Computed values

HSE06 (partly with r2SCAN force constants) + T-matrix and Boltzmann transport run on alpha-alumina, P_{Al}, defects of charge +2, no scattering by free electrons or holes, mean over crystal directions (remark: the same calculation in r2SCAN missed its lab check on dopants that give free carriers; the defect's scattering is probably a little low) finished: number density of defects degrading the 300 K lattice thermal conductivity by 10% = 9e+19 per cm³